When Hf3TiBr10I2 [Cm] is calculated with r2SCAN (remark: doubtful: it includes the strain energy of another functional's geometry), the energy of mixing from Ti2Br5I and Hf2Br5I in the Amm2 structure is -37.99 meV/atom.